Computed values

compound  system  method  remark  Cu 2p3/2 core-level binding energy (CLBE, Fermi-level reference, aligned to one measured peak) [eV]  Cu 2p3/2 relative binding energy (substrate line set to zero) [eV]  initial-state Cu 2p3/2 chemical shift referenced to the substrate signal [eV]  Cu 2p3/2 XPS shift due to final-state effects, measured from the substrate's own peak [eV]
bare (111)-oriented copper surface  surface Cu atom (bonded to 9 Cu, and to Al of the adsorbate; 0.1 Å below the adsorbate-free surface's top heavy atom) beside intact adsorbed AlCl3, coverage 1.14 per nm²  r²SCAN ΔSCF on r²SCAN+rVV10 geometries  its lab check passed, but had no case like this  932.96  0.16  0.19  -0.03